DFT results

Formula & Symmetry & Case & Theory & Result \\
\hline
In$_3$AgAs$_2$Te$_2$ & No. 115 & shear strain of +0.75% between the [001] and [100] directions & DFT (PBEsol) & energy relative to the unstrained cell 0.125 meV/atom; shear stress 0.184 GPa \\
zinc oxide & No. 156 & +1.2% (0001) biaxial strain & rigid-ion Morse (force field) & energy relative to the unstrained cell 2.259 meV/atom; mean in-plane stress, positive in tension 2.573 GPa \\
tantalum pentoxide & No. 65 & shear strain of +5.4% between the [001] and [100] directions & MACE-MPA-0 (machine-learned potential) & energy relative to the unstrained cell 8.885 meV/atom; shear stress 3.697 GPa \\
SnZrPb$_2$O$_6$ & No. 25 & -1% (001) biaxial strain & WC & energy relative to the unstrained cell 2.478 meV/atom; mean in-plane stress, positive in tension -2.830 GPa \\
Rb2CoF4 & I4/mmm & +2% uniaxial strain along [110], other dimensions held & PET-OMat-S (machine-learned potential) & energy relative to the unstrained cell 1.504 meV/atom; uniaxial stress, positive in tension 1.311 GPa \\
TaLi$_7$O$_6$ & No. 146 & shear strain of +2.25% between the [0001] and [11-20] directions & PET-OMat-S+D3(BJ) (machine-learned potential) & energy relative to the unstrained cell 1.190 meV/atom; shear stress 1.872 GPa \\
ZnHgMg$_3$S$_5$ & No. 160 & +1% (11-20) biaxial strain & SevenNet-l3i5 (machine-learned potential) & energy relative to the unstrained cell 1.286 meV/atom; mean in-plane stress, positive in tension 0.887 GPa \\
magnesium boron nitride & No. 123 & +0.75% (100) biaxial strain & DFT-LDA & energy relative to the unstrained cell 1.143 meV/atom; mean in-plane stress, positive in tension 2.450 GPa \\